Mg3Ir2PdIn3 (space group P-62m) / DFT-r2SCAN / Pd quadrupolar coupling magnitude: 8.33 MHz / highest NQR transition frequency for Pd: 2.50 MHz / Vzz at the In nucleus: 13.8 ×10²¹ V/m² / EFG asymmetry parameter η at the In site: 0.08 / In quadrupolar coupling magnitude: 257 MHz / highest NQR transition frequency for In: 42.9 MHz
tetragonal ordered Hg0.5Cd0.5S (space group I-42d) / r²SCAN+rVV10 / electron band mass: 0.09 m0
orthorhombic NiPt5 (space group Cmmm) / DFT-r2SCAN / DOS at EF: 1.03 per eV per atom
natrochalcite-type NaNi2Mo2O10H3 / r²SCAN+U / cell volume per atom: 11.0 Å^3/atom